Computed values

| compound | symmetry | method | remark | highest zone-center phonon frequency [cm⁻¹] |
|---|---|---|---|---|
| Ca2Zr3O8 | C2/m | SevenNet-l3i5 (machine-learned potential) | without LO-TO splitting | 615 |
| CaInO2Cl | C2/m | DFT-PBEsol | without LO-TO splitting | 575 |